Simulation summary

## K2Zn3Sn2Sb6 (I-4)
HSE06 results
computed energy band gap: 0.74 eV

## MgIn2Se4 (R-3m)
HSE06 results
computed energy band gap: 1.29 eV

## Li2Ca3O4 (R-3m)
HSE06 results
computed energy band gap: 5.71 eV

## PbGdFeTiO6 (P21)
HSE06 results
computed energy band gap: 3.10 eV

## Fe4Co3Sn (R-3m)
r²SCAN results
computed energy band gap: 0.00 eV

## MnCu3 (P4/mmm)
r²SCAN results
computed energy band gap: 0.00 eV

## Cr2Nb8Mo4O7 (P4/mmm)
HSE06 results
computed energy band gap: 0.00 eV

## Cu4MgNb2Te8 (C2)
r²SCAN results
computed energy band gap: 0.96 eV

## BaSrPbSi3O9 (P-1)
HSE06 results
computed energy band gap: 5.63 eV

## LiAl2NbN4 (P21)
HSE06 results
computed energy band gap: 3.18 eV

## ordered CdSb0.5As0.5 (Pca21)
r2SCAN+rVV10 results
computed energy band gap: 0.35 eV

## Li2Mg2Zr2Ir2Sn3 (P3m1), no spin
r2SCANh results
computed energy band gap: 0.58 eV